ScInGaN3 (P3m1), -2.4% biaxial strain in the (10-10) plane, other dimensions held by PBE -> average electron effective mass 0.37 mₑ